Relaxed structures from a DFT study of interstitial Ru in Bi3SbTe6 (R-3m)

They can include metastable forms and reference structures, such as a clean host or a free molecule. Learned potentials proposed many of the starting structures, and made any amorphous part.

A periodic cell (Bi18RuSb6Te36, charge -1, net moment 1 μB), relaxed in HSE06 with forces of up to 0.16 eV/Å left:
61
Lattice="-4.3691 -2.5225 -10.4233 8.7383 5.045 -10.4233 0 -15.1351 0" pbc="T T T"
Sb 4.374 -7.599 -18.816
Bi 4.324 -0.059 -18.846
Te 4.357 -10.024 -17.142
Te 2.25 -6.337 -17.143
Te 4.391 -2.529 -17.07
Te 2.142 1.236 -17.015
Te -0.012 -12.836 -14.281
Te 1.987 -1.159 -14.282
Te 0.014 -5.076 -14.209
Te 4.392 2.537 -14.189
Te 2.251 -8.824 -14.145
Te 6.511 -8.781 -14.133
Te 4.372 -5.09 -14.147
Te 6.592 -1.206 -14.144
Bi 2.181 -11.392 -12.494
Bi -2.183 -11.328 -12.482
Bi 0.019 -7.58 -12.483
Bi -2.12 -3.766 -12.483
Bi 2.205 -3.794 -12.483
Bi 6.553 -3.761 -12.484
Bi 4.333 0.018 -12.494
Sb 4.394 -7.614 -12.403
Sb 0.038 0.021 -12.378
Bi 6.573 3.795 -12.443
Te 4.356 -10.071 -10.465
Te 6.563 1.241 -10.464
Te -2.171 -13.861 -10.401
Te -4.352 -10.087 -10.434
Te 0.022 -10.114 -10.417
Te -2.19 -6.279 -10.427
Te 2.196 -6.293 -10.434
Te 6.573 -6.324 -10.428
Te -4.356 -2.515 -10.431
Te 0.018 -2.518 -10.4
Te 4.359 -2.492 -10.417
Te 2.158 1.246 -10.448
Bi 0.001 -12.639 -8.368
Bi -2.196 -8.839 -8.395
Bi 2.184 -8.775 -8.409
Bi 6.479 -8.839 -8.422
Sb -0.025 -5.026 -8.391
Bi 4.354 -5.049 -8.395
Bi -2.182 -1.259 -8.391
Bi 6.6 -1.287 -8.411
Bi 2.162 -1.247 -8.368
Sb 4.331 2.5 -8.121
Te -2.228 -11.38 -6.695
Te 0.005 -7.496 -6.717
Te -2.133 -3.825 -6.718
Te 2.138 -3.806 -6.694
Te 4.373 -7.544 -6.646
Te -0.008 -0.005 -6.628
Te 2.21 -11.346 -6.544
Te 4.387 0.019 -6.545
Ru 4.321 2.494 -5.4
Te -0.018 -10.063 -3.786
Te 2.325 1.343 -3.821
Te 2.146 -6.279 -3.723
Te 0.022 -2.583 -3.708
Bi 0.047 -12.566 -2.06
Sb -0.029 -5 -1.979

A periodic cell (Bi18RuSb6Te36, charge +2, net moment 2 μB), relaxed in HSE06:
61
Lattice="-4.3691 -2.5225 -10.4233 8.7383 5.045 -10.4233 0 -15.1351 0" pbc="T T T"
Sb 4.339 -7.556 -18.768
Bi 4.405 -0.066 -18.823
Te 4.333 -10.021 -17.089
Te 2.225 -6.295 -17.116
Te 4.397 -2.535 -17.084
Te 1.995 1.153 -17.122
Te 2.255 -8.803 -14.18
Te 6.514 -8.762 -14.184
Te 0.001 -5.08 -14.196
Te 4.34 -5.074 -14.161
Te 6.611 -1.214 -14.179
Te 4.41 2.546 -14.234
Te 0 -12.809 -14.116
Te 2.017 -1.159 -14.116
Bi 2.271 -11.344 -12.473
Bi 0.038 -7.609 -12.477
Sb 4.374 -7.539 -12.493
Bi -2.143 -3.848 -12.462
Bi 6.538 -3.732 -12.477
Bi 4.419 0.073 -12.473
Bi 6.6 3.81 -12.502
Bi -2.229 -11.364 -12.447
Bi 2.15 -3.816 -12.448
Sb 0.005 0.004 -12.229
Te 4.374 -10.061 -10.501
Te 6.58 1.251 -10.501
Te 0.016 -10.117 -10.425
Te -2.194 -6.285 -10.427
Te 2.186 -6.307 -10.427
Te 6.567 -6.325 -10.427
Te 4.353 -2.496 -10.426
Te 2.181 1.26 -10.42
Te -2.205 -13.862 -10.347
Te -0.001 -2.546 -10.348
Sb 4.366 2.52 -8.582
Bi -0.052 -12.683 -8.374
Bi -2.173 -8.88 -8.377
Bi 2.221 -8.791 -8.414
Bi 6.516 -8.764 -8.399
Bi 4.332 -5.01 -8.379
Bi 2.097 -1.27 -8.374
Bi 6.604 -1.247 -8.416
Sb -0.004 -5.076 -8.346
Bi -2.224 -1.284 -8.346
Te -2.245 -11.393 -6.667
Te 2.352 -11.445 -6.722
Te 0.029 -7.537 -6.691
Te 4.372 -7.535 -6.661
Te -2.143 -3.85 -6.667
Te 2.12 -3.816 -6.668
Te 4.373 0.19 -6.724
Te -0.039 -0.022 -6.612
Ru 4.365 2.519 -5.218
Te -0.027 -10.073 -3.773
Te 0.039 -2.59 -3.76
Te 2.378 -13.756 -3.721
Te 2.144 -6.315 -3.736
Sb 0.025 -5.055 -2.07
Bi -0.036 -12.544 -2.037
Te 0 -7.566 -0.003
Te 0.004 0.002 -0.005

A periodic cell (Bi18RuSb6Te36, charge +2), relaxed in HSE06:
61
Lattice="-4.3691 -2.5225 -10.4233 8.7383 5.045 -10.4233 0 -15.1351 0" pbc="T T T"
Sb 4.329 -7.549 -18.779
Bi 4.399 -0.053 -18.815
Te 2.009 -13.973 -17.121
Te 4.324 -10.018 -17.092
Te 2.224 -6.29 -17.12
Te 4.402 -2.532 -17.086
Te 4.421 2.553 -14.254
Te 0.01 -12.838 -14.171
Te 2.26 -8.787 -14.165
Te 6.516 -8.752 -14.181
Te -0.007 -5.08 -14.192
Te 4.336 -5.071 -14.154
Te 6.627 -1.217 -14.165
Te 1.998 -1.138 -14.17
Bi -2.227 -11.395 -12.472
Bi 2.293 -11.354 -12.476
Bi 0.036 -7.615 -12.456
Sb 4.374 -7.526 -12.482
Bi -2.152 -3.834 -12.465
Bi 2.124 -3.798 -12.472
Bi 6.531 -3.73 -12.456
Bi 4.422 0.097 -12.475
Bi 6.606 3.814 -12.503
Sb 0.017 0.009 -12.285
Te 4.363 -10.085 -10.516
Te 6.554 1.254 -10.515
Te 0.024 -10.133 -10.427
Te -2.197 -6.283 -10.426
Te 2.186 -6.307 -10.425
Te 6.567 -6.328 -10.425
Te 4.344 -2.48 -10.427
Te 2.186 1.262 -10.421
Te -2.182 -13.864 -10.333
Te 0.009 -2.525 -10.333
Sb 4.353 2.513 -8.53
Bi -0.051 -12.708 -8.374
Bi -2.164 -8.882 -8.397
Bi 2.246 -8.808 -8.39
Bi 6.523 -8.775 -8.391
Sb -0.003 -5.087 -8.356
Bi 4.335 -5.001 -8.397
Bi 2.075 -1.258 -8.374
Bi 6.604 -1.218 -8.391
Bi -2.232 -1.289 -8.347
Te 2.367 -11.464 -6.671
Te -2.259 -11.393 -6.682
Te 0.033 -7.54 -6.697
Te 4.377 -7.535 -6.663
Te -2.147 -3.86 -6.67
Te 2.113 -3.827 -6.682
Te 4.361 0.214 -6.672
Te -0.05 -0.028 -6.595
Ru 4.368 2.521 -5.218
Te -0.032 -10.079 -3.769
Te 0.048 -2.593 -3.757
Te 2.368 -13.765 -3.722
Te 2.146 -6.321 -3.731
Sb 0.037 -5.062 -2.06
Bi -0.029 -12.559 -2.042
Te 0 -7.566 -0.002
Te 0.002 0.002 -0.004

A periodic cell (Bi18RuSb6Te36, charge +4), relaxed in DD-RSH-CAM:
61
Lattice="-4.3691 -2.5225 -10.4233 8.7383 5.045 -10.4233 0 -15.1351 0" pbc="T T T"
Sb 4.32 -7.536 -18.752
Bi 4.437 -0.065 -18.802
Te 1.979 1.139 -17.152
Te 2.22 -6.286 -17.084
Te 4.317 -10.026 -17.049
Te 4.408 -2.532 -17.046
Te 4.438 2.561 -14.294
Te 2.26 -8.787 -14.212
Te 6.529 -8.75 -14.225
Te -0.009 -5.088 -14.23
Te 4.333 -5.067 -14.19
Te 6.626 -1.214 -14.211
Te 0.025 -12.869 -14.126
Te 1.976 -1.108 -14.126
Bi -2.258 -11.389 -12.471
Bi 2.325 -11.318 -12.49
Bi 0.036 -7.623 -12.473
Sb 4.368 -7.51 -12.514
Bi -2.16 -3.875 -12.477
Bi 2.115 -3.828 -12.472
Bi 6.525 -3.725 -12.474
Bi 4.467 0.105 -12.49
Bi 6.614 3.819 -12.53
Sb -0.007 -0.003 -12.177
Te 4.364 -10.07 -10.526
Te 6.567 1.245 -10.527
Te 0.014 -10.114 -10.426
Te -2.192 -6.294 -10.426
Te 2.185 -6.307 -10.427
Te 6.561 -6.318 -10.425
Te 4.355 -2.498 -10.427
Te 2.185 1.262 -10.422
Te -2.195 -13.856 -10.32
Te 0.009 -2.54 -10.322
Sb 4.378 2.527 -8.661
Bi -0.097 -12.716 -8.358
Bi -2.157 -8.886 -8.378
Bi 2.256 -8.784 -8.382
Bi 6.531 -8.738 -8.375
Bi 4.334 -4.991 -8.38
Bi 2.047 -1.292 -8.358
Bi 6.628 -1.223 -8.384
Sb 0.001 -5.102 -8.329
Bi -2.242 -1.294 -8.32
Te 2.394 -11.502 -6.719
Te 0.036 -7.547 -6.66
Te 4.349 0.257 -6.718
Te -0.067 -15.171 -6.556
Te -2.257 -11.396 -6.637
Te 4.38 -7.524 -6.623
Te -2.157 -3.86 -6.625
Te 2.111 -3.827 -6.638
Ru 4.37 2.524 -5.212
Te -0.039 -10.08 -3.808
Te 2.148 -6.326 -3.766
Te 0.053 -2.585 -3.8
Te 2.396 -13.748 -3.693
Bi -0.067 -12.545 -2.051
Sb 0.049 -5.076 -2.092
Te 0 -7.567 -0.003
Te 0.002 0.002 -0.003

A periodic cell (Bi18RuSb6Te36, charge +3, net moment 1 μB), relaxed in DD-RSH-CAM:
61
Lattice="-4.3691 -2.5225 -10.4233 8.7383 5.045 -10.4233 0 -15.1351 0" pbc="T T T"
Sb 4.322 -7.536 -18.754
Bi 4.43 -0.058 -18.803
Te 2.212 -6.273 -17.089
Te 4.409 -2.53 -17.056
Te 2.004 1.151 -17.131
Te 4.32 -10.023 -17.045
Te 4.434 2.556 -14.296
Te 2.254 -8.788 -14.206
Te 6.525 -8.75 -14.228
Te -0.011 -5.087 -14.219
Te 4.327 -5.053 -14.186
Te 6.622 -1.216 -14.206
Te 0.022 -12.852 -14.131
Te 1.99 -1.118 -14.132
Bi -2.251 -11.393 -12.466
Bi 2.331 -11.326 -12.48
Bi 0.035 -7.619 -12.466
Sb 4.367 -7.512 -12.514
Bi -2.164 -3.864 -12.475
Bi 2.115 -3.819 -12.467
Bi 6.528 -3.727 -12.467
Bi 4.463 0.112 -12.48
Bi 6.609 3.815 -12.532
Sb -0.003 -0.001 -12.197
Te 4.374 -10.058 -10.532
Te 6.582 1.248 -10.533
Te 0.022 -10.128 -10.426
Te -2.188 -6.3 -10.426
Te 2.185 -6.306 -10.426
Te 6.558 -6.313 -10.424
Te 4.347 -2.484 -10.426
Te 2.185 1.262 -10.423
Te -2.211 -13.859 -10.316
Te -0.003 -2.553 -10.316
Sb 4.374 2.525 -8.645
Bi -0.093 -12.724 -8.369
Bi -2.159 -8.884 -8.384
Bi 2.255 -8.792 -8.386
Bi 6.535 -8.749 -8.376
Bi 4.334 -4.994 -8.385
Bi 2.041 -1.284 -8.368
Bi 6.621 -1.219 -8.387
Sb 0.002 -5.101 -8.331
Bi -2.236 -1.291 -8.318
Te 2.379 -11.492 -6.715
Te 0.043 -7.559 -6.664
Te 4.352 0.241 -6.715
Te -0.062 -15.168 -6.553
Te -2.252 -11.393 -6.643
Te 4.382 -7.524 -6.633
Te -2.153 -3.861 -6.621
Te 2.116 -3.824 -6.643
Ru 4.37 2.524 -5.212
Te -0.04 -10.081 -3.797
Te 2.157 -6.339 -3.761
Te 0.051 -2.589 -3.804
Te 2.37 -13.764 -3.716
Sb 0.048 -5.076 -2.091
Bi -0.059 -12.553 -2.049
Te 0 -7.567 -0.002
Te 0.002 0.001 -0.002

A periodic cell (Bi18RuSb6Te36, charge +2), relaxed in DD-RSH-CAM:
61
Lattice="-4.3691 -2.5225 -10.4233 8.7383 5.045 -10.4233 0 -15.1351 0" pbc="T T T"
Sb 4.344 -7.552 -18.794
Bi 4.401 -0.054 -18.8
Te 4.329 -10.022 -17.07
Te 2.224 -6.287 -17.103
Te 2.057 1.185 -17.071
Te 4.403 -2.527 -17.046
Te 4.425 2.555 -14.28
Te 0.023 -12.811 -14.201
Te 2.256 -8.799 -14.186
Te 6.52 -8.759 -14.206
Te -0.012 -5.084 -14.231
Te 4.334 -5.068 -14.176
Te 6.615 -1.213 -14.187
Te 2.027 -1.138 -14.203
Bi -2.238 -11.391 -12.482
Bi 2.315 -11.344 -12.465
Bi 0.027 -7.612 -12.47
Sb 4.371 -7.544 -12.474
Bi -2.152 -3.836 -12.482
Bi 2.122 -3.809 -12.484
Bi 6.53 -3.738 -12.471
Bi 4.441 0.11 -12.465
Bi 6.6 3.811 -12.506
Sb 0.041 0.023 -12.347
Te 4.37 -10.079 -10.511
Te 6.563 1.256 -10.51
Te 0.022 -10.128 -10.426
Te -2.194 -6.287 -10.429
Te 2.186 -6.304 -10.429
Te 6.566 -6.323 -10.428
Te 4.346 -2.484 -10.426
Te 2.19 1.264 -10.419
Te -2.195 -13.865 -10.34
Te 0.001 -2.536 -10.341
Bi -0.07 -12.72 -8.386
Bi -2.165 -8.874 -8.384
Bi 2.248 -8.802 -8.381
Bi 6.523 -8.773 -8.374
Sb 0.001 -5.073 -8.371
Bi 4.342 -5.005 -8.386
Bi 2.056 -1.267 -8.385
Bi 6.611 -1.221 -8.383
Sb 4.33 2.5 -8.419
Bi -2.224 -1.285 -8.344
Te -2.247 -11.396 -6.663
Te 0.035 -7.543 -6.679
Te 2.117 -3.817 -6.664
Te -0.052 -15.162 -6.568
Te 2.308 -11.449 -6.628
Te 4.381 -7.533 -6.623
Te -2.148 -3.852 -6.646
Te 4.352 0.156 -6.629
Ru 4.368 2.522 -5.242
Te 2.343 -13.778 -3.765
Te -0.037 -10.082 -3.809
Te 2.146 -6.324 -3.753
Te 0.043 -2.588 -3.782
Bi -0.029 -12.558 -2.058
Sb 0.02 -5.056 -2.052
Te 0.002 -7.567 -0.006
Te 0.004 0.002 -0.004

A periodic cell (Bi18RuSb6Te36, charge +1, net moment 1 μB), relaxed in DD-RSH-CAM:
61
Lattice="-4.3691 -2.5225 -10.4233 8.7383 5.045 -10.4233 0 -15.1351 0" pbc="T T T"
Sb 4.356 -7.564 -18.793
Bi 4.377 -0.066 -18.83
Te 4.339 -10.024 -17.096
Te 2.231 -6.304 -17.118
Te 4.394 -2.528 -17.055
Te 2.126 1.225 -17
Te 4.413 2.547 -14.251
Te 0.011 -12.818 -14.198
Te 2.257 -8.819 -14.188
Te 6.517 -8.765 -14.192
Te -0.001 -5.093 -14.239
Te 4.346 -5.074 -14.189
Te 6.597 -1.203 -14.188
Te 2.015 -1.145 -14.198
Bi -2.213 -11.361 -12.499
Bi 2.258 -11.363 -12.482
Bi 0.026 -7.614 -12.493
Bi -2.131 -3.811 -12.497
Bi 2.161 -3.802 -12.5
Bi 6.528 -3.737 -12.492
Bi 4.396 0.07 -12.481
Bi 6.6 3.81 -12.485
Sb 4.375 -7.586 -12.44
Sb 0.044 0.025 -12.284
Te 4.374 -10.071 -10.493
Te 6.572 1.255 -10.494
Te -2.191 -13.865 -10.37
Te 0.018 -10.124 -10.427
Te -2.193 -6.278 -10.439
Te 2.19 -6.3 -10.44
Te 6.573 -6.327 -10.438
Te -4.353 -2.513 -10.438
Te 0.003 -2.533 -10.371
Te 4.347 -2.489 -10.426
Te 2.179 1.258 -10.421
Bi -0.041 -12.678 -8.374
Bi -2.184 -8.864 -8.391
Bi 2.221 -8.792 -8.416
Bi 6.501 -8.79 -8.404
Sb -0.004 -5.057 -8.368
Bi 4.339 -5.025 -8.39
Bi -2.198 -1.27 -8.36
Bi 2.106 -1.264 -8.374
Bi 6.605 -1.248 -8.418
Sb 4.322 2.495 -8.165
Te -2.242 -11.384 -6.66
Te 0.024 -7.529 -6.694
Te -2.144 -3.843 -6.671
Te 2.129 -3.817 -6.66
Te -0.023 -15.146 -6.581
Te 2.199 -11.357 -6.566
Te 4.378 -7.541 -6.632
Te 4.373 0.014 -6.568
Ru 4.345 2.507 -5.362
Te 2.358 -13.772 -3.811
Te -0.038 -10.068 -3.817
Te 2.146 -6.31 -3.765
Te 0.037 -2.587 -3.768
Bi 0.002 -12.551 -2.072
Sb -0.014 -5.031 -2.017
Te 0.009 -7.566 -0.017

A periodic cell (Bi18RuSb6Te36, net moment 2 μB), relaxed in DD-RSH-CAM with forces of up to 0.11 eV/Å left:
61
Lattice="-4.3691 -2.5225 -10.4233 8.7383 5.045 -10.4233 0 -15.1351 0" pbc="T T T"
Sb 4.354 -7.58 -18.805
Bi 4.369 -0.045 -18.826
Te 4.35 -10.022 -17.102
Te 2.242 -6.324 -17.115
Te 4.373 -2.529 -17.052
Te 2.211 1.277 -17.001
Te 0 -12.761 -14.211
Te 2.258 -8.809 -14.175
Te 6.508 -8.779 -14.181
Te 0.002 -5.076 -14.24
Te 4.357 -5.092 -14.195
Te 2.057 -1.189 -14.212
Te 6.607 -1.208 -14.175
Te 4.408 2.545 -14.239
Bi 2.235 -11.36 -12.479
Bi -2.197 -11.343 -12.502
Bi 0.009 -7.594 -12.493
Bi -2.147 -3.782 -12.493
Bi 2.186 -3.799 -12.502
Bi 6.536 -3.763 -12.493
Bi 4.387 0.048 -12.479
Bi 6.591 3.805 -12.469
Sb 4.393 -7.593 -12.422
Sb 0.051 0.029 -12.353
Te 4.369 -10.069 -10.481
Te 6.571 1.25 -10.481
Te -2.181 -13.867 -10.393
Te 0.007 -10.114 -10.429
Te -2.188 -6.297 -10.432
Te 2.187 -6.303 -10.438
Te 6.56 -6.313 -10.432
Te -4.357 -2.515 -10.434
Te 0.006 -2.523 -10.393
Te 4.351 -2.504 -10.428
Te 2.17 1.253 -10.432
Bi -0.03 -12.653 -8.373
Bi -2.195 -8.841 -8.396
Bi 2.191 -8.797 -8.413
Bi 6.515 -8.806 -8.403
Sb -0.018 -5.053 -8.383
Bi 4.353 -5.047 -8.396
Bi -2.193 -1.265 -8.378
Bi 2.135 -1.267 -8.374
Bi 6.583 -1.269 -8.414
Sb 4.351 2.51 -8.079
Te -2.252 -11.381 -6.67
Te 0.011 -7.508 -6.691
Te -2.134 -3.833 -6.679
Te 2.124 -3.826 -6.67
Te 2.154 -11.315 -6.561
Te 4.366 -7.558 -6.629
Te -0.016 -0.01 -6.596
Te 4.384 -0.045 -6.558
Ru 4.354 2.514 -5.396
Te -0.027 -10.073 -3.817
Te 2.136 -6.294 -3.771
Te 0.021 -2.587 -3.758
Te 2.285 1.319 -3.796
Bi 0.021 -12.58 -2.069
Sb -0.011 -5.011 -1.999
Te 0.004 -7.566 -0.014

A periodic cell (Bi18RuSb6Te36, charge -2), relaxed in DD-RSH-CAM:
61
Lattice="-4.3691 -2.5225 -10.4233 8.7383 5.045 -10.4233 0 -15.1351 0" pbc="T T T"
Sb 4.328 -7.559 -18.823
Bi 4.306 -0.025 -18.775
Te 2.114 -13.885 -17.103
Te 4.311 -10.011 -17.093
Te 2.33 -6.301 -17.059
Te 4.356 -2.538 -17
Te 6.541 -1.279 -14.273
Te -0.011 -12.68 -14.203
Te 2.233 -8.771 -14.172
Te 6.506 -8.822 -14.202
Te -0.004 -5.063 -14.221
Te 4.404 -5.12 -14.198
Te 2.153 -1.211 -14.2
Te 4.36 2.508 -14.239
Bi -2.213 -11.381 -12.462
Bi 2.201 -11.399 -12.452
Bi 0.009 -7.561 -12.465
Sb 4.398 -7.547 -12.472
Bi -2.161 -3.799 -12.467
Bi 6.541 -3.781 -12.494
Sb 0.04 -0.007 -12.478
Bi 4.375 -0.03 -12.492
Bi 6.524 3.758 -12.459
Bi 2.151 -3.814 -12.395
Te -2.303 -6.387 -10.523
Te 2.201 -6.38 -10.47
Te 6.575 -6.309 -10.463
Te -0.043 -2.491 -10.469
Te 2.203 1.26 -10.461
Te -2.172 -13.925 -10.434
Te -4.361 -10.101 -10.427
Te -0.014 -10.127 -10.408
Te 4.341 -10.073 -10.431
Te 8.71 -10.1 -10.407
Te 4.347 -2.548 -10.399
Te 6.559 1.255 -10.425
Ru 1.722 -4.068 -9.143
Bi -0.026 -12.711 -8.387
Bi 6.465 -8.82 -8.388
Bi 6.549 -1.277 -8.352
Sb 4.366 2.463 -8.4
Bi -2.241 -16.423 -8.321
Bi -2.23 -8.887 -8.347
Bi 2.14 -8.883 -8.32
Sb -0.297 -5.225 -8.346
Bi 4.22 -5.101 -8.273
Bi 2.074 -1.383 -8.275
Te 2.233 -11.463 -6.668
Te -2.22 -11.428 -6.677
Te -0.012 -7.642 -6.551
Te -2.251 -3.771 -6.551
Te 4.456 0.101 -6.636
Te -0.099 -15.172 -6.521
Te 4.295 -7.654 -6.52
Te 2.24 -3.766 -6.504
Te -0.005 -10.113 -3.819
Te 2.114 -6.317 -3.774
Te -0.036 -2.595 -3.773
Te 2.267 1.259 -3.753
Sb 0.016 -5.047 -2.06
Bi -0.023 -12.591 -2.03

A periodic cell (Bi18RuSb6Te36, charge -1, net moment 1 μB), relaxed in DD-RSH-CAM with forces of up to 0.15 eV/Å left:
61
Lattice="-4.3691 -2.5225 -10.4233 8.7383 5.045 -10.4233 0 -15.1351 0" pbc="T T T"
Sb 4.375 -7.597 -18.812
Bi 4.328 -0.061 -18.841
Te 4.357 -10.026 -17.118
Te 2.251 -6.335 -17.118
Te 4.392 -2.527 -17.034
Te 2.15 1.241 -17.01
Te -0.01 -12.83 -14.286
Te 1.993 -1.16 -14.288
Te 2.249 -8.825 -14.174
Te 6.511 -8.78 -14.159
Te 0.011 -5.077 -14.241
Te 4.371 -5.092 -14.175
Te 6.589 -1.206 -14.173
Te 4.391 2.536 -14.221
Bi 2.188 -11.386 -12.499
Bi -2.187 -11.329 -12.489
Bi 0.02 -7.579 -12.491
Bi -2.122 -3.772 -12.487
Bi 2.202 -3.797 -12.49
Bi 6.555 -3.761 -12.493
Bi 4.34 0.021 -12.498
Bi 6.571 3.794 -12.452
Sb 4.392 -7.613 -12.407
Sb 0.034 0.019 -12.374
Te 4.357 -10.071 -10.465
Te 6.563 1.242 -10.464
Te -2.174 -13.86 -10.402
Te -4.353 -10.088 -10.434
Te 0.021 -10.112 -10.417
Te -2.187 -6.284 -10.427
Te 2.195 -6.293 -10.433
Te 6.571 -6.319 -10.427
Te -4.356 -2.515 -10.431
Te 0.017 -2.521 -10.401
Te 4.361 -2.493 -10.416
Te 2.16 1.247 -10.449
Bi -0.004 -12.642 -8.365
Bi -2.198 -8.838 -8.384
Bi 2.189 -8.772 -8.402
Bi 6.479 -8.834 -8.417
Bi 4.354 -5.051 -8.384
Sb -0.022 -5.026 -8.387
Bi -2.18 -1.258 -8.381
Bi 6.606 -1.284 -8.404
Bi 2.156 -1.25 -8.365
Sb 4.333 2.502 -8.131
Te -2.224 -11.378 -6.667
Te 0.007 -7.496 -6.691
Te -2.135 -3.825 -6.693
Te 2.142 -3.804 -6.666
Te 4.376 -7.543 -6.611
Te -0.006 -0.003 -6.595
Te 2.206 -11.347 -6.54
Te 4.385 0.016 -6.541
Ru 4.32 2.493 -5.397
Te -0.019 -10.066 -3.819
Te 2.311 1.335 -3.824
Te 2.144 -6.279 -3.75
Te 0.022 -2.583 -3.734
Bi 0.04 -12.564 -2.063
Sb -0.028 -5.003 -1.983

A periodic cell (Bi18RuSb6Te36, charge +2, net moment 2 μB), relaxed in DD-RSH-CAM:
61
Lattice="-4.3691 -2.5225 -10.4233 8.7383 5.045 -10.4233 0 -15.1351 0" pbc="T T T"
Sb 4.341 -7.554 -18.765
Bi 4.407 -0.065 -18.82
Te 4.334 -10.023 -17.064
Te 2.223 -6.296 -17.089
Te 4.394 -2.531 -17.052
Te 2.012 1.162 -17.116
Te 4.408 2.544 -14.265
Te 2.252 -8.804 -14.208
Te 6.515 -8.763 -14.21
Te -0.001 -5.076 -14.228
Te 4.341 -5.073 -14.189
Te 6.608 -1.215 -14.208
Te 0.003 -12.789 -14.117
Te 2.036 -1.166 -14.118
Bi -2.233 -11.361 -12.453
Bi 2.274 -11.34 -12.477
Bi 0.037 -7.605 -12.487
Sb 4.372 -7.539 -12.497
Bi -2.145 -3.85 -12.465
Bi 2.151 -3.82 -12.454
Bi 6.541 -3.734 -12.488
Bi 4.424 0.073 -12.477
Bi 6.597 3.808 -12.511
Sb 0.005 0.003 -12.228
Te 4.379 -10.055 -10.497
Te 6.588 1.252 -10.498
Te -2.213 -13.863 -10.35
Te 0.015 -10.115 -10.426
Te -2.189 -6.295 -10.427
Te 2.186 -6.307 -10.427
Te 6.561 -6.315 -10.427
Te -0.006 -2.553 -10.351
Te 4.354 -2.497 -10.426
Te 2.182 1.26 -10.42
Sb 4.366 2.52 -8.584
Bi -0.056 -12.684 -8.37
Bi -2.175 -8.877 -8.367
Bi 2.221 -8.788 -8.408
Bi 6.518 -8.763 -8.395
Bi 4.333 -5.013 -8.369
Bi 2.094 -1.274 -8.37
Bi 6.607 -1.25 -8.41
Sb -0.002 -5.076 -8.342
Bi -2.221 -1.282 -8.337
Te 2.333 -11.439 -6.72
Te 0.028 -7.538 -6.664
Te 4.37 0.171 -6.723
Te -2.241 -11.392 -6.639
Te 4.374 -7.539 -6.629
Te -2.145 -3.849 -6.641
Te 2.123 -3.814 -6.639
Te -0.037 -0.02 -6.582
Ru 4.365 2.52 -5.218
Te -0.024 -10.077 -3.806
Te 2.145 -6.315 -3.764
Te 0.039 -2.589 -3.786
Te 2.361 -13.766 -3.727
Sb 0.024 -5.057 -2.074
Bi -0.038 -12.545 -2.041
Te 0 -7.566 -0.003
Te 0.004 0.002 -0.005

A periodic cell (Bi18RuSb6Te36, charge +2), relaxed in DD-RSH-CAM:
61
Lattice="-4.3691 -2.5225 -10.4233 8.7383 5.045 -10.4233 0 -15.1351 0" pbc="T T T"
Sb 4.329 -7.548 -18.772
Bi 4.397 -0.051 -18.808
Te 4.326 -10.02 -17.065
Te 2.221 -6.291 -17.091
Te 4.397 -2.528 -17.053
Te 2.017 1.165 -17.109
Te 4.416 2.55 -14.281
Te 0.011 -12.827 -14.177
Te 2.258 -8.789 -14.193
Te 6.516 -8.754 -14.208
Te -0.007 -5.074 -14.225
Te 4.338 -5.069 -14.184
Te 6.623 -1.218 -14.194
Te 2.007 -1.142 -14.177
Bi -2.226 -11.391 -12.477
Bi 2.288 -11.351 -12.485
Bi 0.035 -7.607 -12.471
Sb 4.373 -7.525 -12.491
Bi -2.151 -3.832 -12.472
Bi 2.127 -3.799 -12.477
Bi 6.538 -3.735 -12.472
Bi 4.422 0.09 -12.485
Bi 6.603 3.812 -12.518
Sb 0.013 0.007 -12.273
Te 4.368 -10.078 -10.511
Te 6.563 1.255 -10.511
Te 0.021 -10.128 -10.427
Te -2.192 -6.291 -10.426
Te 2.186 -6.307 -10.425
Te 6.563 -6.32 -10.425
Te 4.347 -2.485 -10.427
Te 2.186 1.262 -10.421
Te -2.191 -13.865 -10.338
Te 0.004 -2.533 -10.338
Sb 4.357 2.516 -8.546
Bi -0.051 -12.701 -8.363
Bi -2.17 -8.877 -8.381
Bi 2.242 -8.808 -8.384
Bi 6.523 -8.778 -8.384
Bi 4.336 -5.009 -8.382
Bi 2.082 -1.262 -8.364
Bi 6.602 -1.222 -8.385
Sb -0.003 -5.088 -8.349
Bi -2.229 -1.287 -8.332
Te 2.359 -11.461 -6.665
Te -2.255 -11.392 -6.652
Te 0.032 -7.542 -6.668
Te 2.116 -3.825 -6.653
Te 4.36 0.206 -6.667
Te 4.377 -7.541 -6.63
Te -2.147 -3.858 -6.642
Te -0.045 -0.025 -6.568
Ru 4.368 2.521 -5.217
Te -0.027 -10.083 -3.802
Te 2.148 -6.32 -3.76
Te 0.046 -2.592 -3.784
Te 2.359 -13.77 -3.735
Sb 0.038 -5.064 -2.068
Bi -0.027 -12.56 -2.049
Te 0 -7.566 -0.002
Te 0.002 0.002 -0.004
